Calculated properties

formula	space group	functional	E_f [eV atom⁻¹]
BaEuH2Br2	No. 99	r2SCAN	-1.59